Computed values

Formula  Space group  Theory  Largest persistent d-electron local moment in the paramagnet [Bohr magnetons]  Maximum instantaneous local moment of a d shell [Bohr magnetons]  Effective mass enhancement
Co₆IrRu  Pmm2  PBEsol+DMFT  0.765  1.627  1.987